First-principles data

compound & method & remark & result \\
\hline
Pt(111)/BaMg2P2(0001) & r2SCAN+rVV10 & this method failed a lab check: work of separation & W_sep 2.30 J/m2 \\
SiO2(001) (P41212)/CaCN2(01-12) & r2SCAN+rVV10 & - & W_sep 1.00 J/m2; shortest nearest-neighbour distance across the interface 1.75 Å; interface dipole Δ 1.53 eV \\
RbCl(110)/LaGaO3(100) & r2SCAN+rVV10 & - & W_sep 0.478 J/m2; shortest nearest-neighbour distance across the interface 2.63 Å; interface dipole Δ -1.54 eV \\
Mg(0001) on Ti-ended Ti3SiC2(0001) (312 MAX structure) & r2SCAN+rVV10 & - & W_sep 2.61 J/m2; work of adhesion (lesser of the work of separation and twice the metal surface energy) 1.33 J/m2; contact angle θ 0 degrees; equilibrium interface separation d_eq 2.65 Å \\